First-principles data

crystal; symmetry; system; method; remark; result
gallium arsenide GaAs; F4̄3m, No. 216; Fe_Ga at the (111) intrinsic stacking fault, charge state 0, relative to its bulk site; PBEsol on rescaled r2SCAN geometries (VASP); not checked against measurements; "relative energy of the site with local hexagonal stacking 0.4 Å from the fault midplane on the cation-face side -0.034 eV; site energy at 2.9 Å from the fault center toward the anion face (hexagonal stacking) -0.034 eV"
InGaZnO₄ in a low-density amorphous state at 4.75 g/cm³; -; Zn atom (bonded to 4 O at 1.90 to 2.03 Å), sample 2, generated by quenching, no defect introduced; LAK on r2SCAN geometries; "such values missed their lab check; a learned potential made the glass"; C_Q(⁶⁷Zn) 20.0 MHz
In-Ga-Zn oxide (amorphous, 1:1:2 metal atomic ratio); -; "Zn atom (neighbours O at 1.94, 1.98, 2.17 and 2.26 Å; nearest metal Ga at 2.72 Å; 2.15 Å from the defect) at an O vacancy (charge +1; the missing O was bonded to 1 In, 1 Ga and 2 Zn; nearest metals Zn at 2.2 Å, Ga at 2.3 Å, In at 2.5 Å, Zn at 2.7 Å and Zn at 2.9 Å)"; HSE06 on r2SCAN geometries; "a learned potential made the glass; this form is never the stable one in HSE06"; "s-projected atomic spin population (PAW sphere) 0.027 electrons; p component of the local spin magnetization in the PAW sphere 0.028 electrons; net spin of d character in the atom's projector augmented-wave sphere 0.021 electrons"
amorphous Si3N4 with 4.3 NH2 and 4.3 NH per nm²; -; "reaction Ru(tmm)(CO)3 → Ru(tmm)(CO)2* + CO (Ru(tmm)(CO)3 = tricarbonyl(trimethylenemethane)ruthenium) at a full inhibitor layer of methanesulfonic acid (bound by MeSO3H + NH2* → CH3SO3* + NH3; 3.4 per nm²), 1.16 nm² cell"; ωB97M-V//r2SCAN+rVV10; "not checked against measurements; from a constrained structure, not a true saddle; its edge-sharing tetrahedra may be unusually reactive; one patch of a glass that a learned potential made; the slab has a lower form"; "energy of the transition state with respect to the separated reactants 2.97 eV; barrier height measured from the adsorbed state 3.71 eV; transition-state destabilization by the inhibitor (positive if raised), inhibited minus uninhibited surface at their respective best sites 2.12 eV"
alpha-quartz SiO2; P3221; Ge on Si's site next to N on O's site, charge 0, spin 1/2, about C1 symmetry, nucleus: O with 2 Si at 1.60 to 1.61 Å, 2.66 Å from the atom with the most spin; r2SCAN on HSE06 geometries; in a test radical the isotropic part was over 25% off the all-electron value; "¹⁷O isotropic hyperfine coupling constant -3.71 MHz; uniaxial hyperfine constant b of the oxygen-17 nucleus (A∥ = a + 2b) -1.60 MHz"
Co(CH₃CH(CH₃)NC(CH₂)NCH(CH₃)CH₃)* → Co* + CH₃CH(CH₃)NC(CH₂)NCH(CH₃)CH₃* on the Si-terminated CoSi₂(111) surface; -; -; harmonic transition-state theory on RPBE//rev-vdW-DF2; "the saddle has no imaginary mode on a rigid slab; DFT didn't follow the whole path; the saddle is mainly another motion than the bond's breaking"; "200 °C forward rate constant, log10(k/s⁻¹) 4.9; 300 °C forward rate constant, log10(k/s⁻¹) 6.4; 400 °C forward rate constant, log10(k/s⁻¹) 7.4; log10 of the reverse rate constant in s⁻¹ at 300 °C, per site at unit coverages 5.2"
free-standing (010) slab of polar orthorhombic (Pca21) HfO₂ with 6 cation layers; -; clean slab at -3% equibiaxial strain, polar axis along [001]; r2SCAN+rVV10; not checked against measurements; "cation interlayer distance d_1,2, counted from the surface and averaged over the two sides of the slab 2.635 angstrom; cation interlayer distance d_2,3, counted from the surface and averaged over the two sides of the slab 2.732 angstrom; cation interlayer distance d_3,4, counted from the surface and averaged over the two sides of the slab 2.395 angstrom"
amorphous In-Zn oxide (In:Zn = 1:1); -; O atom (neighbours In at 2.01 Å (which has 5 O), Zn at 2.08 Å (4 O), In at 2.12 Å (6 O), In at 2.38 Å (6 O)), defect-free, quenched sample 2; r2SCAN meta-GGA; "not checked against measurements; a learned potential made the glass"; initial-state ΔBE(O 1s) vs. the O mean in the defect-free film -0.21 eV
bond scission of adsorbed Al(CH₃)Cl₂ that gives Al(CH₃)Cl* and Cl* on ruthenium (0001); -; -; optB88-vdW//rev-vdW-DF2; "this method puts whole depositions too far uphill; a bond is so stretched that an adsorbate may be little more than its pieces"; ΔrE for separately adsorbed species -0.15 eV
sapphire (Al₂O₃); -; C substitutional on O (CO), spin-1 center in the 0 charge state, symmetry close to C2; DD-PBE0 on HSE06 geometries; "such values missed their lab check; not corrected for spin contamination; values under 150 MHz may be the supercell's"; "electron spin dipole-dipole part of the fine-structure parameter D 21390 MHz; absolute value of the rhombic ZFS parameter E (spin-spin part) 114 MHz"
HCl adsorbed on Co(0001), with a full layer of H in fcc hollows; -; coverage 1.19 per nm², intact; r2SCAN+rVV10; -; "net Bader charge of the adsorbate -0.03 e; adsorption-induced work function change 0.50 eV; modulus of the adsorbate's Hirshfeld-projected spin magnetic moment 0.00 Bohr magnetons"
otherwise H-covered Si(110); -; "band of the bend of SiH bonded to three Si (the lower in wavenumber of 2 such; one mode per cell) at the reacting site after the step Si2H5* → SiH* + SiH4(g) (at two bonded surface atoms (Si-Si2H5 and Si-H)), 1.3 nm² cell"; rev-vdW-DF2; "not checked against measurements; the product may have lower forms"; infrared intensity I⊥ (per cell, field perpendicular to the surface plane) 0.9 km/mol
2L HfS₂ with antiparallel AbC-AcB stacking order; -; 2 GPa out-of-plane compression, bottom-to-top site notation, anions capitalized; HSE06-D3(BJ) on r2SCAN+rVV10 geometries; not checked against measurements; potential step ΔV (upper minus lower vacuum) 25.7 mV
GaP; F-43m; Be on Ga's site at the perfect screw dislocation, Burgers vector 1/2⟨110⟩, line along ⟨110⟩, core structure: glide set, reconstructed with a double period, one defect per 15.4 Å of line; dielectric-dependent r2SCAN hybrid on r2SCAN geometries; the same calculation in r2SCAN missed its lab check in Si; dislocation binding energy of the defect with charge -1, positive if attractive 0.11 eV
bare NiSi(010), in the setting Pnma, whose b is the shortest axis; -; "surface Ni atom (bonded to H and 5 Si, and to Ge of the adsorbate; 0.2 Å above the adsorbate-free surface's top heavy atom) beside intact adsorbed GeH4, coverage 0.89 per nm²"; r2SCAN on r2SCAN+rVV10 geometries; "the thin slab distorts; the surface is metastable, as it has a lower form; partly dissociated, with a bond stretched by over 18%; at best metastable, as a reacted form is lower"; "atoms-in-molecules (AIM) charge on Ni in the ground state -0.14 e; Bader charge of Ni with the core hole (hole charge included) 0.16 e"
fully lithiated graphite (LiC₆); -; -; RPBE; not checked against measurements; "(ρ₀λ)_a, constant mean free path 9.28 ×10⁻¹⁶ Ω m²; resistivity–mean free path product for transport along c, constant-λ approximation 55.5 ×10⁻¹⁶ Ω m²; product of bulk resistivity and electron mean free path, averaged over current directions, with constant mean free path 12.8 ×10⁻¹⁶ Ω m²"
TlCu4S3; P4/mmm; r2SCAN structure; r2SCAN + spin-orbit coupling + Boltzmann transport with a constant mean free path; "the same calculation in r2SCAN missed its lab check; so anisotropic that a polycrystal's value can lie far from the mean"; "apparent carrier density 1/(e·abs(⟨RH⟩)) at 295 K 0.944 ×10²² cm⁻³; Hall mobility per nm of mean free path at 295 K 2.32 cm² V⁻¹ s⁻¹"
the gas-phase dissociative ionization e⁻ + TaF5(thf) → TaF5 + THF⁺ + 2 e⁻; -; thf: tetrahydrofuran; B2GP-PLYP-D3(BJ)//ωB97X-D3(BJ); not checked against measurements; thermochemical threshold at 0 K 10.72 eV
In-Ga-Zn oxide (amorphous, 5:1:3 metal atomic ratio); -; "In atom (bonded to 5 O; to 6 O without the defect; 2.61 Å from the defect) at an O vacancy holding two H (charge 0; as two H on metals; the missing O was bonded to 3 In and 1 Zn; nearest metals In at 1.9 Å, In at 2.5 Å, In at 2.5 Å, Zn at 2.6 Å and In at 3.6 Å)"; r2SCAN meta-GGA; "such values missed their lab check, which had only other elements; a learned potential made the glass"; "¹¹⁵In quadrupolar coupling constant C_Q -273 MHz; electric field gradient asymmetry parameter 0.63"
amorphous InGaO_x (In/Ga = 3/1); -; "O atom (bonded to 3 In; 3.63 Å from the defect) at an O vacancy holding one H (charge -1; as H on metal; the missing O was bonded to 3 In and 1 Ga; nearest metals In at 2.0 Å, Ga at 2.1 Å, In at 2.5 Å, In at 3.3 Å and In at 3.6 Å)"; r2SCAN meta-GGA; "not checked against measurements; a learned potential made the glass; it may ionize in a larger cell; metals trap two of the electrons, and in HSE06 such forms are almost never as stable as charge +1; includes a lasting rearrangement of the glass; without the cell's charged background, about 0.2 eV higher per unit of positive charge; with the core hole its sign may differ"; "initial-state ΔBE(O 1s) vs. the O mean in the defect-free film -0.30 eV; change in the atom's initial-state O 1s binding energy on introducing the defect 0.05 eV"
sinoite (Si₂N₂O); -; O monovacancy (VO), total magnetic moment 1 μB for q = -1 and 0 μB for q = -2; r2SCAN meta-GGA; "a lower electronic state was found; such energies were too low in their lab check"; "vertical excitation energy from the defect level to the CBM, initial charge state -2 1.64 eV; vertical PL energy, valence band hole captured by the defect at q = -2 3.99 eV"
V_O near the SiO₂/Si₀.₇₅Ge₀.₂₅(001) interface, Si₀.₇₅Ge₀.₂₅ strained to Si; -; 0.1 Å into the amorphous SiO2 from interface 1, total charge 0, reaction: Si-Si + HF → Si-F + H-Si; RPBE + transition-state theory with a kT/h prefactor; "one path at one site in one model; not checked against measurements"; "decadic logarithm of the forward rate constant in 1/s, corrected for zero-point energy, at 125 °C -5.5; decadic logarithm of the forward rate constant in 1/s, corrected for zero-point energy, at 400 °C 2.2; log10 of the backward rate constant in s⁻¹, including ZPE correction, at 125 °C -16.4; log10 of the backward rate constant in s⁻¹, including ZPE correction, at 400 °C -4.2"
TiO₂ (anatase, (101) surface, no adsorbates); -; ordered monolayer of the phosphonic acid C18H39O3P (R-PO(OH)2 → RPO3H* + H*, R = octadecyl, H* on a surface anion), 3.45 molecules/nm², 2 per cell; BEEF-vdW on rev-vdW-DF2 geometries; "this kind of calculation missed its lab check; such changes were mostly too negative"; work function shift relative to the uncoated surface, from the vacuum potential step in the absence of band bending -1.24 eV
the aqueous conversion of [Ce(H3SiO4)(H2O)7]³⁺ (dodecahedral, singlet, ligand bound by 1 O, protonated at O ×3) to [Ce(H3SiO4)(H2O)8]³⁺ (tricapped trigonal prismatic, singlet, ligand bound by 1 O, protonated at O ×3); -; "balanced by liquid water; ligand, in any protonation state: silicate"; ωB97M-V/SMD//B3LYP-D4 with 12 explicit outer waters and a learned potential's vibrations; "not checked against measurements; unsure by about 10 kJ/mol"; standard Gibbs energy change at 25 °C 13.0 kJ mol⁻¹
B-doped wurtzite Al₀.₆₇Sc₀.₃₃N with B on 2.08% of cation sites; -; stress-free, Al₃₁Sc₁₆BN₄₈ SQS supercell, one configuration, monodomain; HSE06 hybrid DFT; not checked against measurements; "33 component of the piezoelectric stress tensor e 2.70 C/m²; 31 component of the piezoelectric stress tensor e -0.75 C/m²; 15 component of the piezoelectric stress tensor e -0.23 C/m²; substrate-clamped piezoelectric coefficient (e31,f) -2.51 C/m²"
tetragonal TiBaO₃; -; Ru interstitial (Ruᵢ), atoms exchanged with reservoirs of the pure elements; HSE06 hybrid DFT; "the perfect host is probably unstable at 0 K; a lower state may be missing; a hybrid suits this metal reservoir poorly; not checked against measurements"; E_form at the VBM (q = 0) 5.15 eV
surface step CH₂CHCHCH₂* + O* → CH₂CHCCH₂* + OH* on the (211) face of rhodium; -; -; rev-vdW-DF2; not checked against measurements; ΔrE for separately adsorbed species 0.36 eV
gaseous IrH(CO)2; -; name: dicarbonylhydridoiridium; binary-encounter-Bethe (BEB) theory on Hartree-Fock orbitals with an ωB97M-V threshold; "not checked against measurements; Hartree-Fock's electronic state may differ from DFT's"; "total electron-impact ionization cross section Q_ion(10 eV) 0.263 Å²; total electron-impact ionization cross section Q_ion(12 eV) 0.942 Å²; total electron-impact ionization cross section Q_ion(15 eV) 2.17 Å²; total electron-impact ionization cross section Q_ion(20 eV) 4.26 Å²; total electron-impact ionization cross section Q_ion(30 eV) 7.80 Å²; total electron-impact ionization cross section Q_ion(50 eV) 10.8 Å²"
TiO₂/SnO₂ superlattice (rutile phase, (001) stacking); -; P4̄21m phase, 2/2 cation-layer periodicity, no external stress, ideal rutile frame with a ≤ b; r2SCAN+rVV10; not checked against measurements; "unit-cell dimension a 4.660 angstrom; cell length b 4.660 angstrom; c lattice parameter 3.093 angstrom; V/f.u. 33.57 Å³"
single MoS₂ sheet; -; one impact of a neutral 15 eV Ar atom, incident along the normal, aimed at a point 0.1 Å from the highest Mo atom, on a line that passes 1.77 Å from S at the top and 1.80 Å from S at the top, slab at 0 K, depths below the host's highest atom, negative above it; r2SCAN molecular dynamics; one trajectory, not a mean; "slab kinetic energy at 1.3 fs 0.00 eV; slab kinetic energy at 8.9 fs 0.00 eV; slab kinetic energy at 16.7 fs 0.02 eV; slab kinetic energy at 25.1 fs 0.32 eV; slab kinetic energy at 31.5 fs 1.37 eV; slab kinetic energy at 43.4 fs 3.88 eV"
MoO2(C2H4)Br adsorbed on Mo(110); -; -; RPBE//rev-vdW-DF2; the same calculation in rev-vdW-DF2 missed its lab check; formation energy relative to Mo(s), HBr(g), CH₄(g), H₂O(g) and H₂(g) -0.81 eV
gaseous Al(C2H5)2I; -; -; PBE0-D3(BJ); -; "μD 2.23 D; highest occupied molecular orbital (HOMO) level -7.20 eV; theoretical HOMO–LUMO energy gap 6.22 eV; zero-point vibration energy 341.5 kJ mol⁻¹; standard molar entropy at 298 K 420 J/(mol K)"